First-principles data

compound & space group & functional & mean atomic volume [Å3/atom] \\
\hline
SnSe3 & P1 & r2SCAN+rVV10 & 27 \\
monoclinic BiMnSiO$_{5}$ & C2/c, monoclinic & r2SCAN & 12 \\
monoclinic MnFeF$_{6}$ & C2/c, monoclinic & r2SCAN+U & 13 \\
cubic Ca$_{2}$CuSb & Fm$\bar{3}$m, cubic & r2SCAN+rVV10 & 25 \\